Crystal  Space group  Case  Theory  Remark  Principal ¹⁷O hyperfine value (smallest in size) [MHz]  Principal ¹⁷O hyperfine value (middle in size) [MHz]  Principal ¹⁷O hyperfine value (largest in size) [MHz]  Core-polarization part of the isotropic ¹⁷O hyperfine coupling [MHz]
monoclinic HfO2  P21/c  C on O's site next to W on Hf's site, charge +1, spin 1/2, on the O site with 4 Hf at a mean 2.20 Å, about C1 symmetry, nucleus: O with 3 Hf at 2.03 to 2.14 Å, 2.9 Å from the atom with the most spin  DFT-HSE06  this charge is never the stable one  -3.51  -3.61  -14.1  2.69
HfZrO4  Pc  Ti on Hf's site next to Y on Hf's site, polar orthorhombic phase, Hf and Zr in alternate (001) planes, charge 0, spin 1/2, about C1 symmetry, nucleus: O with 1 Ti at 1.87 Å, 1 Zr at 2.25 Å and 1 Y at 2.55 Å, 2.26 Å from the atom with the most spin  DFT-HSE06  a lower, rearranged state exists  11.3  12.8  -163  51.4
monoclinic zirconia  P2$_1$/c  rhodium at the zirconium position, charge -2, spin 1/2, about C1 symmetry, nucleus: O with 2 Zr at 1.98 to 2.00 Å and 1 Rh at 2.19 Å, 2.19 Å from the atom with the most spin  DFT-HSE06  this charge is never the stable one  -44.0  -44.8  -87.7  11.4